Calculated properties

formula, space group, case, functional, remark, result
TiTaCo6, "P4/mmm, #123", "+3% uniaxial strain along [100], other dimensions held", EAM (force field), -, elastic strain energy 7.826 meV atom⁻¹; uniaxial stress σ (positive in tension) 6.471 GPa
InGaAlN3, Cc, -0.8% uniaxial strain along [010], PBE, -, elastic strain energy 0.608 meV atom⁻¹; uniaxial stress σ (positive in tension) -1.879 GPa
TaWS4, "P-3m1, #164", +2.4% biaxial strain in the (0001) plane, PBE+D3(BJ), -, elastic strain energy 17.37 meV atom⁻¹; ⟨σ∥⟩ (tension positive) 6.249 GPa
Y2Sc3Al2N7, "R3m, #160", "+1% biaxial strain in the (0001) plane, other dimensions held", PET-MAD-S 1.6+D3(BJ) (machine-learned potential), -, elastic strain energy 3.483 meV atom⁻¹; ⟨σ∥⟩ (tension positive) 4.824 GPa
tetragonal SiS2, "I-42d, #122", -1.5% biaxial strain in the (001) plane, LDA, -, elastic strain energy 0.642 meV atom⁻¹; ⟨σ∥⟩ (tension positive) -0.277 GPa
cubic diamond (C), -, -1.5% biaxial strain in the (111) plane, PET-OMat-S+D3(BJ) (machine-learned potential), -, elastic strain energy 10.14 meV atom⁻¹; ⟨σ∥⟩ (tension positive) -19.80 GPa
GaAl5P6, "Cm, #8", +2% biaxial strain in the (100) plane, PET-MAD-S 1.6 (machine-learned potential), -, elastic strain energy 6.217 meV atom⁻¹; ⟨σ∥⟩ (tension positive) 2.358 GPa
CdS, "P6_3/mmc, #194", +2% biaxial strain in the (11-20) plane, PBEsol+D3, -, elastic strain energy 6.089 meV atom⁻¹; ⟨σ∥⟩ (tension positive) 2.426 GPa
Co2Ni3Si10, "Immm, #71", +2% biaxial strain in the (001) plane, PET-OMat-S (machine-learned potential), -, elastic strain energy 6.887 meV atom⁻¹; ⟨σ∥⟩ (tension positive) 4.091 GPa
Mo3Ru6Ni, "P3m1, #156", +0.5% uniaxial strain along [1-100], PET-OMat-S (machine-learned potential), -, elastic strain energy -0.015 meV atom⁻¹; uniaxial stress σ (positive in tension) 1.026 GPa
Sb2STe2, "P3m1, #156", "-3.6% biaxial strain in the (0001) plane, other dimensions held", PBE+D3(BJ), doubtful, elastic strain energy 27.80 meV atom⁻¹
ScAlGa2N4, "Pm, #6", +3.6% shear strain between [001] and [100], PET-OMat-S (machine-learned potential), -, elastic strain energy 4.040 meV atom⁻¹; shearing stress 2.898 GPa
33R-SiC, "R3m, #160", -2% uniaxial strain along [1-100], PET-OMat-S (machine-learned potential), -, elastic strain energy 6.032 meV atom⁻¹; uniaxial stress σ (positive in tension) -9.275 GPa
Tl3VSe4, "I-43m, #217", "-4.5% biaxial strain in the (001) plane, other dimensions held", PET-MAD-S 1.6 (machine-learned potential), -, elastic strain energy 24.71 meV atom⁻¹; ⟨σ∥⟩ (tension positive) -3.197 GPa
HfSiO4, "F-43m, #216", -2.4% biaxial strain in the (001) plane, PBE, -, elastic strain energy 6.561 meV atom⁻¹; ⟨σ∥⟩ (tension positive) -1.812 GPa
Ru4Ir, Cm, +3% uniaxial strain along [010], MACE-MPA-0 (machine-learned potential), -, elastic strain energy 21.08 meV atom⁻¹; uniaxial stress σ (positive in tension) 15.29 GPa
SnBi, "I-4m2, #119", +3.6% biaxial strain in the (100) plane, PBE, doubtful, elastic strain energy 5.346 meV atom⁻¹
LiI, "Fm-3m, #225", -3% biaxial strain in the (001) plane, LDA, -, elastic strain energy 8.777 meV atom⁻¹; ⟨σ∥⟩ (tension positive) -2.052 GPa
ScTaO4, "Cmc2_1, #36", +1.2% uniaxial strain along [100], r2SCAN, -, elastic strain energy 1.124 meV atom⁻¹; uniaxial stress σ (positive in tension) 2.503 GPa
rock salt CsI, -, +3% biaxial strain in the (001) plane, MACE-MPA-0 (machine-learned potential), -, elastic strain energy 7.801 meV atom⁻¹; ⟨σ∥⟩ (tension positive) 0.671 GPa
NaO, "P-62m, #189", "-2.4% biaxial strain in the (11-20) plane, other dimensions held", LDA, -, elastic strain energy 6.922 meV atom⁻¹; ⟨σ∥⟩ (tension positive) -4.313 GPa
KAlMo2O8, "P-3m1, #164", -2.4% biaxial strain in the (0001) plane, PBE, -, elastic strain energy 10.53 meV atom⁻¹; ⟨σ∥⟩ (tension positive) -4.112 GPa
MnFeAs, "P4/nmm, #129", +3% uniaxial strain along [110], PET-OMat-S (machine-learned potential), -, elastic strain energy 5.735 meV atom⁻¹; uniaxial stress σ (positive in tension) 4.330 GPa
TiTaSi4, F222, +1% biaxial strain in the (010) plane, PET-OMat-S (machine-learned potential), -, elastic strain energy 3.750 meV atom⁻¹; ⟨σ∥⟩ (tension positive) 4.074 GPa